Simulation summary

| formula | symmetry | system | functional | strain energy [meV atom⁻¹] | average in-plane normal stress (+ tensile, − compressive) [GPa] |
|---|---|---|---|---|---|
| intermetallic RhZn2Ga | P21/m | +1% biaxial strain in the (001) plane, other dimensions held | PET-MAD-S 1.6 (machine-learned potential) | 2.441 | 2.732 |